At the r2SCAN+rVV10 level, Be4VS5 (P3m1) shows a maximum magnetic moment on an individual atom of 2.16 Bohr magnetons, a magnetization of 0.00 T and a FM stabilisation energy against the most favourable competing order of -78 meV per magnetic atom.

At the r²SCAN level, SrMg5P4 (P-3m1) shows an average volume per atom of 21 Å^3/atom.

According to r2SCAN with independent particles and HSE06's gap, at 532 nm, Pb2HfTiO6 (P2_1/c) (gap: HSE06, wavelength: 532, thickness: 500) has a refractive index at 532 nm (for photon energies below the direct gap) of 2.53 and a birefringence Δn at 532 nm for a photon energy below the direct gap of 0.042.

At the phonons at Γ and the response to a field (r2SCAN+rVV10) level, Rb2Na2Sn2Sb2BrCl (P-3m1) shows an AMSET input static dielectric constant ε0 of 9.8 and an effective POP energy of 19 meV.